Task: estimate the PBEsol result for a Cu₄S₃(112̄0) slab (No. 166).
Answer: workfunction 5.24 eV

Q: What does r2SCAN give for a Re₂Zr(112̄0) slab (No. 166)?
A: The workfunction is 4.28 eV.